First-principles data

At the ωB97M-V//ωB97X-D3(BJ) level, the gas-phase abstraction Al(CH3CH(CH3)O)(CH3)2 + OH → Al(CH3CH(CH2)O)(CH3)2 + H2O shows a reaction enthalpy at 298 K of -60.9 kJ/mol, a Gibbs energy of reaction at 100 °C and 1 bar of -63.1 kJ/mol, a Gibbs energy of reaction at 200 °C and 1 bar of -64.0 kJ/mol, a Gibbs energy of reaction at 300 °C and 1 bar of -65.1 kJ/mol and a Gibbs energy of reaction at 400 °C and 1 bar of -66.3 kJ/mol.
At the LAK level, N_i in the Mo(110)-electrode/amorphous SiO2/Mo(110)-electrode stack with 1.8 nm⁻² of excess O (at an areal concentration of 8.9 × 10¹³ cm⁻² in the electrode's outer atomic plane at interface 1) (remark: one site in one model; includes a wider rearrangement of the stack; not checked against measurements) shows a formation energy at the electrode's Fermi level (against N2 molecules) of -1.47 eV.
At the optB88-vdW//rev-vdW-DF2 level, SiH3SiH2 adsorbed on Si-terminated tetragonal MoSi2(112) precovered with 7.3 O per nm² (1.24 nm² cell) (remark: the same calculation in rev-vdW-DF2 missed its lab check on clean surfaces; the surface itself rearranges; the layer rearranges into a lower form than its reference; the layer has a lower arrangement that the search missed; may include a further rebuilding of the surface) shows a formation energy (against SiH4(g) and H2(g)) of -0.74 eV and a change in adsorption energy from the clean surface (positive if weaker) of 0.20 eV.
According to LDA, the HfS2/HfS2 bilayer in AbC CbA registry with the top layer rotated in plane by 180° (P = 4 GPa along the layer normal, ABC notation starting at the bottom, uppercase for anion sites) (remark: not checked against measurements) has an energy (enthalpy) relative to AbC AcB stacking of 165.60 meV per unit cell and an interlayer spacing between the facing atomic planes of 2.997 Å.
At the optB88-vdW//rev-vdW-DF2 level, the surface step Al(acac)Cl2(ads) → Al(acac)Cl(ads) + Cl(ads) on CoAl(110) (Al/Co termination) (acac: acetylacetonate) (remark: the same calculation in rev-vdW-DF2 missed its lab check; the saddle has no imaginary mode on a rigid slab) shows an activation barrier from the adsorbed reactant of 0.29 eV and an energy of the transition state relative to the gas-phase reactant of -1.71 eV.
At the rev-vdW-DF2 level, CH3C(C)C(CH)CH2/Ru(10-15) shows a shortest bond from adsorbate C to surface Ru of 2.06 Å, a shortest bond from adsorbate H to surface Ru of 1.75 Å, a longest C-C bond length within the adsorbate of 1.51 Å and a C-H bond length within the adsorbate of 1.28 Å.
At the scalar-relativistic Hartree-Fock level, an isolated neutral Li–Cu atom pair (lowest state found, referenced to the free atoms) (remark: not checked against measurements) shows an interaction energy (1.3 Å apart) of 5.097 eV, an interaction energy (1.4 Å apart) of 3.611 eV, an interaction energy (1.5 Å apart) of 2.539 eV, an interaction energy (1.6 Å apart) of 1.746 eV and an interaction energy (1.8 Å apart) of 0.709 eV.
At the r2SCAN+rVV10//PBE0-D3(BJ) level, the gas-phase reaction CH3C(CH3)O → CH3CO + CH3 shows a reaction enthalpy at 298 K of 327.6 kJ/mol.
According to r²SCAN, interstitial C in NiAl (Pm-3m) (most stable site, C next to 2 Ni and 4 Al) has a shortest C-Ni distance of 1.79 Å, a shortest C-Al distance of 2.04 Å and a distance of C from the nearest ideal Ni site of 1.43 Å.
At the r2SCAN+rVV10 level, the reaction Si-O + CH3OH → Si-OCH3 + H-O of one molecule with one Si-O bond in SiO2 in the amorphous state (a single typical 1.61 Å bond between the attacked Si (bound to 4 O) and the leaving O (bound to 2 Si, bond angle 158°)) (remark: a learned potential made the glass) shows a calculated gap of the cell at Γ (before the molecule comes) of 6.23 eV, a calculated gap of the cell at Γ (with the molecule beside it, before it reacts) of 4.56 eV, a calculated gap of the cell at Γ (at the transition state) of 5.35 eV and a calculated gap of the cell at Γ (in the product) of 5.83 eV.
According to GGA-PBEsol, Re4 cluster on W(110) (not reacted with the substrate) (remark: the same calculation in r2SCAN+rVV10 missed its lab check) has an energy of the heaped or upright form less the flat-lying form of 2.43 eV.
According to detailed balance with unit sticking on RPBE//rev-vdW-DF2, CH2CO adsorption on Ni-terminated δ-Ni2Si(100), axes ordered b < a < c (remark: the same calculation in rev-vdW-DF2 missed its lab check on binding energies) has a log10 of the desorption rate constant in s⁻¹ (200 °C) of 10.8, a log10 of the desorption rate constant in s⁻¹ (300 °C) of 11.9 and a log10 of the desorption rate constant in s⁻¹ (400 °C) of 12.6.